Relaxed structures from a DFT study of Cl substituting for Rh at the coincidence interface of RhAl(110) with O-terminated α-quartz SiO2(0001)

They can include metastable forms and reference structures, such as a clean host or a free molecule. Learned potentials proposed many of the starting structures, and made any amorphous part.

A periodic cell (Al64ClRh63), relaxed in r2SCAN:
128
Lattice="11.9142 0 0 0 11.9142 0 0 0 11.9142" pbc="T T T"
Rh 2.98 2.942 0.008
Rh 5.958 2.948 0.008
Rh 8.941 2.944 0.007
Rh 0.018 3.021 0.008
Rh 0.002 5.922 0.008
Rh 2.986 5.922 0.008
Rh 5.956 5.923 0.008
Rh 8.928 5.923 0.007
Rh 0.019 8.824 0.009
Rh 2.98 8.904 0.008
Rh 5.957 8.898 0.008
Rh 8.941 8.903 0.007
Rh 3.008 11.881 0.008
Rh 5.956 11.88 0.008
Rh 8.851 11.879 0.007
Cl 11.418 11.875 0.002
Al 1.485 1.443 1.483
Al 4.468 1.45 1.491
Al 7.449 1.459 1.499
Al 1.49 4.435 1.494
Al 4.465 4.428 1.494
Al 7.448 4.433 1.496
Al 10.433 4.441 1.491
Al 1.491 7.408 1.494
Al 4.465 7.418 1.494
Al 7.448 7.413 1.496
Al 10.434 7.405 1.491
Al 1.484 10.403 1.483
Al 4.468 10.396 1.491
Al 7.448 10.386 1.5
Al 10.407 1.529 1.568
Al 10.408 10.317 1.57
Rh 0.01 2.947 2.99
Rh 2.986 2.947 2.99
Rh 5.959 2.944 2.986
Rh 8.925 2.964 3.007
Rh 0.004 5.923 2.993
Rh 2.981 5.922 2.986
Rh 5.956 5.923 2.982
Rh 8.938 5.923 2.986
Rh 0.01 8.898 2.99
Rh 2.986 8.898 2.99
Rh 5.958 8.902 2.986
Rh 8.924 8.881 3.007
Rh 2.979 11.88 2.983
Rh 5.958 11.88 2.989
Rh 8.943 11.88 2.983
Rh 0.019 11.88 3.062
Al 10.433 1.449 4.484
Al 1.491 1.453 4.479
Al 4.466 1.452 4.471
Al 7.448 1.453 4.476
Al 1.493 4.432 4.474
Al 4.469 4.432 4.474
Al 7.441 4.439 4.482
Al 10.432 4.434 4.476
Al 1.494 7.414 4.475
Al 4.469 7.414 4.474
Al 7.441 7.406 4.482
Al 10.433 7.412 4.477
Al 1.491 10.393 4.479
Al 4.466 10.394 4.471
Al 7.448 10.393 4.476
Al 10.433 10.396 4.485
Rh 0.004 2.95 5.965
Rh 2.981 2.944 5.964
Rh 5.956 2.941 5.965
Rh 8.937 2.945 5.965
Rh 0.005 5.922 5.965
Rh 2.979 5.923 5.964
Rh 5.953 5.923 5.964
Rh 8.941 5.923 5.965
Rh 0.004 8.896 5.965
Rh 2.982 8.902 5.965
Rh 5.956 8.905 5.965
Rh 8.937 8.901 5.965
Rh 0.003 11.88 5.964
Rh 2.986 11.88 5.965
Rh 5.956 11.88 5.965
Rh 8.929 11.88 5.964
Al 10.433 1.449 7.446
Al 1.491 1.453 7.45
Al 7.441 4.44 7.448
Al 7.44 7.406 7.447
Al 1.491 10.393 7.45
Al 10.434 10.397 7.445
Al 4.466 1.452 7.458
Al 7.448 1.453 7.453
Al 1.494 4.432 7.455
Al 4.469 4.432 7.455
Al 10.432 4.434 7.453
Al 1.494 7.414 7.455
Al 4.469 7.414 7.455
Al 10.433 7.412 7.453
Al 4.466 10.394 7.458
Al 7.448 10.393 7.453
Rh 0.01 2.948 8.94
Rh 2.986 2.948 8.94
Rh 5.958 2.944 8.943
Rh 8.924 2.965 8.923
Rh 0.004 5.923 8.937
Rh 2.981 5.923 8.944
Rh 5.956 5.923 8.948
Rh 8.938 5.923 8.943
Rh 0.01 8.898 8.94
Rh 2.986 8.898 8.939
Rh 5.958 8.902 8.943
Rh 8.924 8.881 8.923
Rh 0.021 11.88 8.866
Rh 2.98 11.88 8.947
Rh 5.958 11.88 8.94
Rh 8.943 11.88 8.946
Al 1.484 1.443 10.446
Al 4.468 1.45 10.438
Al 7.448 1.459 10.43
Al 10.407 1.53 10.361
Al 1.491 4.436 10.435
Al 4.465 4.428 10.435
Al 7.447 4.433 10.434
Al 10.434 4.442 10.439
Al 1.49 7.409 10.436
Al 4.465 7.417 10.435
Al 7.447 7.412 10.434
Al 10.434 7.404 10.439
Al 10.407 10.315 10.359
Al 1.486 10.403 10.446
Al 4.468 10.396 10.439
Al 7.448 10.387 10.43

A periodic cell (Al64ClRh63), relaxed in r2SCAN:
128
Lattice="11.9142 0 0 0 11.9142 0 0 0 11.9142" pbc="T T T"
Cl 0.004 11.863 0.492
Al 4.474 1.441 1.475
Al 7.437 1.441 1.475
Al 1.559 1.522 1.501
Al 10.351 1.52 1.5
Al 1.48 4.432 1.474
Al 4.466 4.425 1.475
Al 7.444 4.426 1.476
Al 10.429 4.433 1.474
Al 1.48 7.396 1.474
Al 4.467 7.403 1.476
Al 7.444 7.403 1.476
Al 10.429 7.396 1.475
Al 1.561 10.307 1.502
Al 10.35 10.309 1.501
Al 4.474 10.388 1.475
Al 7.436 10.388 1.475
Rh 5.956 2.937 2.97
Rh 11.912 2.935 2.966
Rh 2.997 2.956 2.983
Rh 8.914 2.956 2.983
Rh 2.976 5.914 2.97
Rh 5.955 5.914 2.966
Rh 8.934 5.915 2.97
Rh 11.912 5.914 2.979
Rh 2.997 8.873 2.983
Rh 5.955 8.893 2.97
Rh 8.913 8.873 2.984
Rh 11.912 8.894 2.966
Rh 2.974 11.872 2.965
Rh 5.955 11.872 2.979
Rh 8.936 11.872 2.965
Rh 11.91 11.874 3.056
Al 4.466 1.445 4.46
Al 7.444 1.445 4.46
Al 1.49 1.451 4.46
Al 10.419 1.45 4.46
Al 1.485 4.424 4.46
Al 4.472 4.431 4.468
Al 7.438 4.431 4.467
Al 10.425 4.425 4.461
Al 1.485 7.404 4.46
Al 4.472 7.398 4.467
Al 7.438 7.398 4.467
Al 10.425 7.404 4.46
Al 1.49 10.379 4.459
Al 4.466 10.384 4.46
Al 7.444 10.384 4.46
Al 10.42 10.379 4.461
Rh 2.976 2.935 5.949
Rh 8.934 2.935 5.949
Rh 2.977 8.894 5.949
Rh 8.934 8.893 5.95
Rh 11.912 8.89 5.949
Rh 2.979 11.872 5.949
Rh 8.93 11.871 5.949
Rh 5.955 2.932 5.951
Rh 11.912 2.939 5.95
Rh 2.972 5.914 5.952
Rh 5.955 5.914 5.955
Rh 8.938 5.914 5.952
Rh 11.912 5.914 5.952
Rh 5.955 8.897 5.952
Rh 5.955 11.871 5.952
Rh 11.912 11.871 5.951
Al 1.481 1.442 7.439
Al 4.461 1.444 7.441
Al 7.449 1.444 7.441
Al 10.429 1.441 7.439
Al 1.484 4.419 7.442
Al 4.464 4.423 7.438
Al 7.446 4.423 7.438
Al 10.426 4.42 7.442
Al 1.484 7.409 7.441
Al 4.464 7.405 7.438
Al 7.446 7.405 7.438
Al 10.426 7.409 7.441
Al 1.481 10.387 7.438
Al 4.461 10.385 7.441
Al 7.449 10.385 7.441
Al 10.429 10.387 7.439
Rh 2.98 2.939 8.922
Rh 5.955 2.935 8.926
Rh 8.93 2.939 8.922
Rh 11.912 2.934 8.928
Rh 2.976 5.914 8.927
Rh 5.955 5.914 8.929
Rh 8.934 5.915 8.927
Rh 11.912 5.914 8.921
Rh 2.98 8.889 8.921
Rh 5.955 8.893 8.926
Rh 8.93 8.89 8.921
Rh 11.912 8.895 8.927
Rh 2.974 11.872 8.928
Rh 5.955 11.871 8.922
Rh 8.937 11.872 8.928
Rh 11.912 11.871 8.9
Al 1.472 1.434 10.423
Al 4.47 1.445 10.416
Al 7.441 1.444 10.416
Al 10.438 1.433 10.424
Al 1.484 4.428 10.417
Al 4.464 4.423 10.414
Al 7.446 4.424 10.414
Al 10.426 4.428 10.417
Al 1.484 7.401 10.416
Al 4.464 7.405 10.413
Al 7.446 7.405 10.414
Al 10.426 7.401 10.417
Al 1.474 10.394 10.421
Al 4.469 10.384 10.416
Al 7.44 10.385 10.417
Al 10.436 10.395 10.422
Rh 2.981 2.939 11.898
Rh 5.955 2.942 11.904
Rh 8.929 2.939 11.897
Rh 11.911 3.012 11.889
Rh 2.983 5.914 11.904
Rh 5.955 5.915 11.902
Rh 8.928 5.915 11.904
Rh 11.913 5.914 11.906
Rh 11.912 8.815 11.888
Rh 2.98 8.89 11.897
Rh 5.955 8.887 11.903
Rh 8.93 8.89 11.897
Rh 3.054 11.873 11.888
Rh 5.956 11.872 11.905
Rh 8.858 11.871 11.887

A slab (Al61O72Rh61Si30, net moment 1.4 μB), relaxed in r2SCAN with the first 38 atoms held:
224
Lattice="0 8.4245 0 -14.8926 0 0 0 0 36.87" pbc="T T F"
Si -5.125 2.963 15.341
Si -7.641 7.001 15.289
Si -2.621 7.114 15.312
Si -10.2 2.523 15.372
Si -0.187 2.791 15.373
Si -12.622 6.789 15.406
O -1.437 8.027 15.895
O -3.936 3.695 16.121
O -11.61 2.44 16.175
O -14.025 6.661 16.205
O -8.972 6.839 16.205
O -6.437 7.47 16.239
O -1.427 2.673 16.416
O -6.325 2.757 16.416
O -9.073 2.814 16.507
O -14.063 3.468 16.507
O -3.625 6.866 16.564
O -11.574 7.216 16.624
Al -0.347 7.653 17.193
Al -12.498 3.417 17.413
Al -9.851 7.687 17.483
Al -3.614 3.521 17.828
Al -6.742 3.625 17.899
Al -0.682 3.595 17.859
Al -6.664 7.776 17.946
Al -9.608 3.59 18.023
Al -3.731 7.873 18.018
Rh -2.101 1.332 18.122
Al -12.581 7.77 18.12
Rh -14.122 1.272 18.214
Rh -8.294 1.284 18.189
Rh -11.154 1.368 18.217
Rh -5.258 1.433 18.183
Rh -11.219 5.459 18.215
Rh -14.065 5.607 18.196
Rh -8.239 5.644 18.19
Rh -5.18 5.597 18.221
Rh -2.212 5.625 18.195
O -2.748 1.035 6.499
O -8.44 1.498 6.644
O -6.134 5.411 6.629
O -11.154 5.582 6.606
O -4.101 1.056 6.681
O -13.624 1.513 6.815
O -1.946 4.703 6.778
O -10.154 6.41 7.567
O -5.232 6.356 7.578
O -12.614 2.353 7.749
O -7.538 2.223 7.768
Si -8.527 0.997 8.18
Si -3.429 1.279 8.244
Si -11.076 5.219 8.18
Si -6.109 5.15 8.224
Si -2.045 4.264 8.332
Si -13.467 1.124 8.382
O -2.78 2.787 8.406
O -10.401 3.882 8.716
O -7.963 8.016 8.658
O -12.765 8.185 8.82
O -2.748 8.322 8.808
O -5.371 3.91 8.883
O -9.788 1.352 9.118
O -0.624 3.973 9.095
O -2.641 5.586 9.11
O -4.756 1.388 9.219
O -7.347 5.526 9.182
O -12.265 5.624 9.19
O -14.658 1.446 9.415
Si -10.3 2.715 9.815
Si -7.879 6.906 9.822
Si -2.874 7.042 9.807
Si -12.751 6.986 9.907
Si -5.294 2.707 9.956
Si -0.334 2.789 10.14
O -11.738 2.402 10.496
O -9.327 6.581 10.476
O -14.214 6.783 10.521
O -4.344 6.966 10.496
O -6.757 2.419 10.594
O -1.681 2.394 10.93
O -9.271 3.175 10.968
O -1.809 7.322 11.014
O -6.887 7.451 10.974
O -4.26 3.161 11.121
O -11.75 7.338 11.13
O -14.117 3.274 11.21
Si -5.421 7.315 11.645
Si -12.656 2.884 11.743
Si -7.829 2.985 11.664
Si -10.259 7.104 11.69
Si -0.361 7.159 11.69
Si -2.863 2.931 11.886
O -9.689 0.086 12.223
O -7.355 4.411 12.238
O -5.078 0.289 12.392
O -12.022 4.199 12.416
O -14.749 0.049 12.515
O -2.446 4.347 12.542
O -12.724 1.697 12.839
O -0.383 5.97 12.782
O -5.463 6.131 12.751
O -7.978 1.951 12.9
O -10.267 6.045 12.926
O -3.006 1.811 13.03
Si -8.834 0.704 13.44
Si -6.4 4.995 13.406
Si -13.698 0.651 13.589
Si -4.081 0.746 13.585
Si -11.129 4.848 13.581
Si -1.36 4.96 13.558
O -5.506 3.806 14.016
O -0.426 3.776 14.144
O -3.324 7.839 14.069
O -7.843 8.046 14.074
O -10.203 3.737 14.289
O -12.767 7.931 14.273
O -9.878 1.15 14.602
O -7.311 5.573 14.606
O -12.121 5.423 14.739
O -14.468 1.421 14.796
O -4.811 1.446 14.835
O -2.077 5.683 14.8
Al -0.718 1.442 20.142
Al -6.708 1.459 20.13
Al -3.684 1.471 20.079
Rh -2.198 3.541 20.118
Rh -14.127 3.568 20.134
Al -6.683 5.683 20.123
Al -3.69 5.668 20.149
Al -0.728 5.674 20.114
Al -9.66 1.449 20.169
Al -12.638 1.462 20.167
Rh -11.142 3.545 20.185
Rh -8.149 3.575 20.156
Rh -5.184 3.57 20.155
Al -12.632 5.651 20.189
Al -9.666 5.678 20.16
Rh -14.134 7.743 20.192
Rh -11.119 7.768 20.185
Rh -8.163 7.78 20.186
Rh -5.186 7.797 20.161
Rh -2.22 7.8 20.173
Rh -5.183 1.467 22.249
Al -12.637 3.562 22.223
Al -9.662 3.569 22.224
Al -6.66 3.574 22.222
Al -3.694 3.567 22.204
Al -0.711 3.566 22.197
Al -12.634 7.777 22.222
Al -9.641 7.78 22.248
Al -6.683 7.787 22.222
Al -3.687 7.791 22.214
Al -0.727 7.778 22.233
Rh -14.123 1.455 22.259
Rh -11.143 1.46 22.285
Rh -8.166 1.482 22.271
Rh -2.209 1.479 22.263
Rh -14.129 5.673 22.275
Rh -11.141 5.677 22.278
Rh -8.159 5.673 22.27
Rh -5.184 5.691 22.258
Rh -2.206 5.669 22.252
Al -6.671 1.474 24.348
Al -3.699 1.476 24.349
Rh -14.118 3.57 24.33
Rh -11.144 3.577 24.347
Rh -8.167 3.58 24.343
Rh -5.185 3.581 24.334
Rh -2.207 3.58 24.337
Al -3.696 5.681 24.349
Rh -2.21 7.791 24.35
Al -12.633 1.468 24.368
Al -9.66 1.472 24.371
Al -0.713 1.471 24.355
Al -12.634 5.682 24.362
Al -9.652 5.683 24.363
Al -6.675 5.685 24.353
Al -0.718 5.679 24.354
Rh -14.121 7.791 24.353
Rh -11.147 7.789 24.358
Rh -8.161 7.795 24.351
Rh -5.185 7.792 24.351
Rh -14.116 1.486 26.436
Rh -11.149 1.487 26.441
Rh -8.164 1.473 26.419
Rh -5.19 1.503 26.418
Rh -2.203 1.499 26.419
Rh -14.126 5.67 26.408
Rh -11.136 5.672 26.413
Rh -8.16 5.69 26.419
Rh -5.19 5.657 26.418
Rh -2.208 5.661 26.42
Al -12.632 3.581 26.48
Al -9.644 3.579 26.474
Al -6.702 3.58 26.462
Al -3.697 3.579 26.48
Al -0.701 3.578 26.455
Al -12.63 7.785 26.493
Al -9.659 7.793 26.479
Al -6.674 7.793 26.478
Al -3.7 7.793 26.468
Al -0.713 7.79 26.471
Rh -14.123 3.628 28.509
Rh -11.144 3.632 28.503
Rh -8.154 3.578 28.476
Rh -5.195 3.58 28.539
Rh -2.209 3.575 28.54
Rh -14.139 7.764 28.463
Rh -11.122 7.765 28.468
Rh -8.168 7.796 28.474
Rh -5.197 7.792 28.455
Rh -2.194 7.794 28.454
Al -3.699 1.394 28.56
Al -9.667 1.48 28.625
Al -6.683 1.458 28.646
Al -0.693 1.468 28.642
Al -9.653 5.682 28.631
Al -6.684 5.704 28.647
Al -0.708 5.689 28.641
Al -3.7 5.767 28.561
Al -12.633 1.369 28.708
Al -12.631 5.705 28.689
Al -3.707 3.581 30.368
Rh -12.624 2.953 30.476

A slab (Al61ClO72Rh60Si30, net moment 0.1 μB), relaxed in r2SCAN with the first 38 atoms held:
224
Lattice="0 8.4245 0 -14.8926 0 0 0 0 36.87" pbc="T T F"
Si -5.125 2.963 15.341
Si -7.641 7.001 15.289
Si -2.621 7.114 15.312
Si -10.2 2.523 15.372
Si -0.187 2.791 15.373
Si -12.622 6.789 15.406
O -1.437 8.027 15.895
O -3.936 3.695 16.121
O -11.61 2.44 16.175
O -14.025 6.661 16.205
O -8.972 6.839 16.205
O -6.437 7.47 16.239
O -1.427 2.673 16.416
O -6.325 2.757 16.416
O -9.073 2.814 16.507
O -14.063 3.468 16.507
O -3.625 6.866 16.564
O -11.574 7.216 16.624
Al -0.347 7.653 17.193
Al -12.498 3.417 17.413
Al -9.851 7.687 17.483
Al -3.614 3.521 17.828
Al -6.742 3.625 17.899
Al -0.682 3.595 17.859
Al -6.664 7.776 17.946
Al -9.608 3.59 18.023
Al -3.731 7.873 18.018
Rh -2.101 1.332 18.122
Al -12.581 7.77 18.12
Rh -14.122 1.272 18.214
Rh -8.294 1.284 18.189
Rh -11.154 1.368 18.217
Rh -5.258 1.433 18.183
Rh -11.219 5.459 18.215
Rh -14.065 5.607 18.196
Rh -8.239 5.644 18.19
Rh -5.18 5.597 18.221
Rh -2.212 5.625 18.195
O -2.752 1.035 6.498
O -8.44 1.499 6.645
O -6.134 5.411 6.629
O -11.153 5.583 6.607
O -4.104 1.056 6.682
O -13.624 1.513 6.815
O -1.947 4.703 6.778
O -10.154 6.411 7.568
O -5.233 6.356 7.578
O -12.614 2.353 7.749
O -7.538 2.224 7.769
Si -8.527 0.998 8.18
Si -3.431 1.279 8.244
Si -11.075 5.22 8.18
Si -6.109 5.15 8.224
Si -2.046 4.264 8.331
Si -13.467 1.124 8.382
O -2.78 2.786 8.405
O -10.401 3.882 8.716
O -7.963 8.017 8.658
O -12.764 8.185 8.821
O -2.748 8.321 8.807
O -5.372 3.91 8.884
O -9.789 1.352 9.118
O -0.625 3.973 9.094
O -2.642 5.585 9.111
O -4.756 1.388 9.22
O -7.347 5.527 9.182
O -12.266 5.624 9.189
O -14.658 1.446 9.415
Si -10.301 2.715 9.815
Si -7.879 6.906 9.822
Si -2.875 7.041 9.807
Si -12.751 6.987 9.907
Si -5.294 2.707 9.957
Si -0.334 2.789 10.139
O -11.739 2.402 10.496
O -9.328 6.581 10.476
O -14.214 6.783 10.52
O -4.345 6.965 10.496
O -6.758 2.419 10.594
O -1.682 2.394 10.929
O -9.272 3.175 10.969
O -1.809 7.322 11.014
O -6.888 7.451 10.974
O -4.261 3.161 11.122
O -11.75 7.338 11.13
O -14.118 3.274 11.21
Si -5.422 7.315 11.645
Si -12.656 2.884 11.743
Si -7.83 2.985 11.665
Si -10.259 7.103 11.69
Si -0.361 7.159 11.69
Si -2.864 2.931 11.886
O -9.69 0.086 12.223
O -7.355 4.411 12.238
O -5.078 0.289 12.392
O -12.023 4.199 12.416
O -14.749 0.049 12.515
O -2.446 4.347 12.543
O -12.724 1.697 12.839
O -0.384 5.969 12.782
O -5.463 6.131 12.751
O -7.978 1.951 12.901
O -10.267 6.045 12.926
O -3.006 1.81 13.03
Si -8.834 0.704 13.44
Si -6.4 4.995 13.406
Si -13.699 0.651 13.589
Si -4.081 0.746 13.585
Si -11.13 4.847 13.581
Si -1.36 4.96 13.559
O -5.506 3.806 14.016
O -0.426 3.775 14.144
O -3.325 7.839 14.069
O -7.843 8.045 14.074
O -10.203 3.737 14.289
O -12.768 7.931 14.273
O -9.878 1.15 14.603
O -7.311 5.573 14.606
O -12.121 5.423 14.739
O -14.468 1.421 14.797
O -4.811 1.446 14.835
O -2.077 5.683 14.8
Al -0.717 1.442 20.142
Al -6.709 1.46 20.13
Al -3.683 1.472 20.079
Rh -2.198 3.542 20.117
Rh -14.127 3.567 20.136
Al -6.683 5.683 20.122
Al -3.69 5.668 20.148
Al -0.728 5.674 20.113
Al -9.661 1.449 20.168
Al -12.638 1.462 20.167
Rh -11.142 3.545 20.186
Rh -8.149 3.575 20.157
Rh -5.185 3.57 20.157
Al -12.632 5.65 20.19
Al -9.666 5.678 20.159
Rh -14.134 7.743 20.193
Rh -11.119 7.767 20.185
Rh -8.163 7.78 20.186
Rh -5.186 7.798 20.16
Rh -2.22 7.801 20.173
Rh -5.184 1.468 22.248
Al -12.637 3.562 22.226
Al -9.661 3.57 22.225
Al -6.662 3.575 22.225
Al -3.693 3.568 22.206
Al -0.712 3.566 22.197
Al -12.634 7.776 22.223
Al -9.641 7.78 22.248
Al -6.683 7.788 22.221
Al -3.688 7.792 22.212
Al -0.727 7.778 22.232
Rh -14.122 1.455 22.261
Rh -11.143 1.459 22.287
Rh -8.167 1.483 22.271
Rh -2.208 1.481 22.263
Rh -14.129 5.674 22.276
Rh -11.141 5.677 22.279
Rh -8.16 5.673 22.27
Rh -5.185 5.692 22.258
Rh -2.207 5.669 22.251
Al -6.671 1.477 24.344
Al -3.699 1.479 24.345
Rh -14.12 3.572 24.334
Rh -8.17 3.582 24.35
Rh -5.185 3.583 24.336
Rh -2.205 3.582 24.34
Al -3.696 5.681 24.348
Rh -8.16 7.796 24.349
Rh -5.185 7.794 24.349
Rh -2.212 7.792 24.346
Al -12.634 1.47 24.366
Al -9.66 1.475 24.372
Al -0.713 1.475 24.356
Rh -11.143 3.578 24.351
Al -12.634 5.68 24.359
Al -9.649 5.682 24.361
Al -6.676 5.686 24.352
Al -0.722 5.678 24.352
Rh -14.123 7.789 24.357
Rh -11.144 7.788 24.361
Rh -14.113 1.486 26.436
Rh -11.152 1.487 26.441
Rh -8.163 1.478 26.416
Rh -5.19 1.506 26.414
Rh -2.204 1.506 26.414
Rh -14.126 5.673 26.411
Rh -11.136 5.672 26.416
Rh -8.162 5.689 26.422
Rh -5.19 5.66 26.416
Rh -2.206 5.661 26.42
Al -12.634 3.577 26.476
Al -9.655 3.582 26.509
Al -6.704 3.583 26.464
Al -3.696 3.583 26.482
Al -0.69 3.581 26.485
Al -12.63 7.788 26.48
Al -9.652 7.793 26.474
Al -6.674 7.795 26.475
Al -3.699 7.795 26.464
Al -0.72 7.792 26.466
Rh -5.196 7.796 28.45
Rh -2.201 7.795 28.45
Rh -8.142 3.579 28.493
Rh -5.198 3.585 28.54
Rh -14.091 3.654 28.506
Rh -11.192 3.663 28.503
Rh -14.145 7.806 28.457
Rh -11.118 7.805 28.461
Rh -8.162 7.795 28.473
Al -3.703 1.4 28.556
Al -9.643 1.484 28.594
Al -6.674 1.461 28.647
Al -0.72 1.474 28.613
Rh -2.213 3.58 28.552
Al -9.647 5.692 28.632
Al -0.714 5.703 28.65
Al -12.636 5.782 28.582
Al -3.7 5.768 28.559
Al -12.632 1.379 28.687
Al -6.68 5.707 28.652
Al -3.713 3.588 30.368
Cl -12.596 2.796 30.53

A slab (Al61O72Rh61Si30, net moment 1.6 μB), relaxed in r2SCAN with the first 38 atoms held:
224
Lattice="0 8.4245 0 -14.8926 0 0 0 0 36.87" pbc="T T F"
Si -5.125 2.963 15.341
Si -7.641 7.001 15.289
Si -2.621 7.114 15.312
Si -10.2 2.523 15.372
Si -0.187 2.791 15.373
Si -12.622 6.789 15.406
O -1.437 8.027 15.895
O -3.936 3.695 16.121
O -11.61 2.44 16.175
O -14.025 6.661 16.205
O -8.972 6.839 16.205
O -6.437 7.47 16.239
O -1.427 2.673 16.416
O -6.325 2.757 16.416
O -9.073 2.814 16.507
O -14.063 3.468 16.507
O -3.625 6.866 16.564
O -11.574 7.216 16.624
Al -0.347 7.653 17.193
Al -12.498 3.417 17.413
Al -9.851 7.687 17.483
Al -3.614 3.521 17.828
Al -6.742 3.625 17.899
Al -0.682 3.595 17.859
Al -6.664 7.776 17.946
Al -9.608 3.59 18.023
Al -3.731 7.873 18.018
Rh -2.101 1.332 18.122
Al -12.581 7.77 18.12
Rh -14.122 1.272 18.214
Rh -8.294 1.284 18.189
Rh -11.154 1.368 18.217
Rh -5.258 1.433 18.183
Rh -11.219 5.459 18.215
Rh -14.065 5.607 18.196
Rh -8.239 5.644 18.19
Rh -5.18 5.597 18.221
Rh -2.212 5.625 18.195
O -2.751 1.035 6.499
O -8.44 1.499 6.645
O -6.135 5.409 6.629
O -11.155 5.581 6.606
O -4.104 1.056 6.683
O -13.624 1.513 6.816
O -1.945 4.702 6.779
O -10.155 6.409 7.566
O -5.233 6.354 7.576
O -12.614 2.353 7.749
O -7.538 2.224 7.769
Si -8.527 0.997 8.181
Si -3.43 1.278 8.245
Si -6.109 5.149 8.224
Si -11.076 5.218 8.18
Si -2.045 4.263 8.332
Si -13.467 1.123 8.382
O -2.78 2.786 8.406
O -10.401 3.881 8.716
O -7.963 8.015 8.658
O -12.765 8.184 8.82
O -2.748 8.321 8.808
O -5.372 3.909 8.884
O -9.788 1.351 9.119
O -0.624 3.973 9.095
O -2.641 5.585 9.11
O -4.756 1.387 9.221
O -7.346 5.526 9.183
O -12.265 5.623 9.19
O -14.658 1.445 9.416
Si -10.3 2.714 9.816
Si -7.878 6.906 9.822
Si -2.874 7.041 9.807
Si -12.751 6.986 9.907
Si -5.294 2.706 9.957
Si -0.334 2.789 10.14
O -11.739 2.402 10.496
O -9.327 6.581 10.476
O -14.214 6.782 10.521
O -4.344 6.965 10.496
O -6.758 2.419 10.595
O -1.681 2.393 10.93
O -9.271 3.176 10.969
O -1.808 7.322 11.014
O -6.887 7.451 10.974
O -4.261 3.161 11.122
O -11.75 7.338 11.13
O -14.118 3.273 11.21
Si -5.421 7.315 11.645
Si -12.656 2.884 11.743
Si -7.829 2.985 11.665
Si -10.259 7.104 11.69
Si -0.36 7.159 11.691
Si -2.863 2.932 11.886
O -9.689 0.086 12.223
O -7.355 4.411 12.238
O -5.077 0.289 12.391
O -12.022 4.199 12.415
O -14.748 0.05 12.514
O -2.445 4.348 12.542
O -12.723 1.697 12.84
O -0.383 5.97 12.783
O -5.463 6.132 12.752
O -7.978 1.952 12.901
O -10.267 6.045 12.927
O -3.006 1.811 13.031
Si -8.834 0.704 13.44
Si -6.4 4.995 13.406
Si -13.698 0.651 13.589
Si -4.081 0.746 13.585
Si -11.129 4.848 13.581
Si -1.36 4.96 13.559
O -5.506 3.806 14.016
O -0.426 3.776 14.144
O -3.324 7.839 14.069
O -7.843 8.045 14.074
O -10.203 3.737 14.289
O -12.767 7.931 14.273
O -9.878 1.15 14.602
O -7.311 5.573 14.606
O -12.121 5.423 14.739
O -14.468 1.421 14.796
O -4.812 1.446 14.835
O -2.077 5.683 14.8
Al -0.718 1.442 20.142
Al -6.708 1.459 20.13
Al -3.684 1.471 20.079
Rh -2.198 3.541 20.118
Rh -14.127 3.568 20.134
Al -6.683 5.682 20.123
Al -3.69 5.668 20.149
Al -0.728 5.674 20.114
Al -9.66 1.449 20.169
Al -12.638 1.462 20.167
Rh -11.142 3.545 20.185
Rh -8.149 3.575 20.156
Rh -5.184 3.57 20.155
Al -12.632 5.65 20.189
Al -9.666 5.678 20.16
Rh -14.135 7.743 20.192
Rh -11.119 7.767 20.185
Rh -8.163 7.779 20.186
Rh -5.186 7.797 20.161
Rh -2.22 7.8 20.173
Rh -5.183 1.466 22.249
Al -12.637 3.561 22.223
Al -9.662 3.569 22.224
Al -6.66 3.574 22.222
Al -3.694 3.567 22.204
Al -0.711 3.566 22.197
Al -12.634 7.776 22.222
Al -9.641 7.78 22.248
Al -6.683 7.787 22.222
Al -3.687 7.791 22.214
Al -0.727 7.778 22.233
Rh -14.123 1.455 22.259
Rh -11.143 1.46 22.285
Rh -8.166 1.482 22.27
Rh -2.209 1.479 22.263
Rh -14.129 5.673 22.275
Rh -11.141 5.677 22.278
Rh -8.159 5.673 22.27
Rh -5.184 5.691 22.258
Rh -2.206 5.668 22.252
Al -6.671 1.474 24.348
Al -3.699 1.476 24.349
Rh -14.118 3.57 24.33
Rh -11.144 3.577 24.346
Rh -8.167 3.579 24.343
Rh -5.185 3.581 24.334
Rh -2.207 3.58 24.337
Al -3.696 5.681 24.349
Rh -2.21 7.79 24.35
Al -12.633 1.468 24.367
Al -9.66 1.472 24.371
Al -0.713 1.471 24.355
Al -12.634 5.682 24.362
Al -9.652 5.683 24.363
Al -6.675 5.685 24.353
Al -0.718 5.679 24.354
Rh -14.121 7.79 24.353
Rh -11.147 7.789 24.358
Rh -8.161 7.795 24.351
Rh -5.185 7.792 24.351
Rh -14.116 1.486 26.436
Rh -11.149 1.487 26.44
Rh -8.164 1.473 26.419
Rh -5.19 1.503 26.418
Rh -2.203 1.499 26.419
Rh -14.126 5.67 26.408
Rh -11.136 5.672 26.413
Rh -8.16 5.69 26.419
Rh -5.19 5.657 26.418
Rh -2.208 5.661 26.42
Al -12.632 3.581 26.48
Al -9.644 3.579 26.474
Al -6.702 3.58 26.462
Al -3.697 3.579 26.48
Al -0.701 3.578 26.455
Al -12.63 7.785 26.493
Al -9.659 7.792 26.479
Al -6.674 7.793 26.478
Al -3.7 7.792 26.469
Al -0.713 7.79 26.471
Rh -14.123 3.628 28.509
Rh -11.144 3.632 28.503
Rh -8.154 3.578 28.476
Rh -5.195 3.58 28.539
Rh -2.209 3.575 28.54
Rh -14.139 7.764 28.463
Rh -11.122 7.765 28.468
Rh -8.168 7.796 28.474
Rh -5.197 7.792 28.455
Rh -2.194 7.794 28.454
Al -3.699 1.394 28.56
Al -9.667 1.48 28.625
Al -6.683 1.458 28.646
Al -0.693 1.468 28.642
Al -9.653 5.681 28.631
Al -6.684 5.704 28.647
Al -0.708 5.689 28.641
Al -3.7 5.767 28.561
Al -12.633 1.369 28.707
Al -12.631 5.705 28.689
Al -3.707 3.581 30.368
Rh -12.623 2.952 30.475
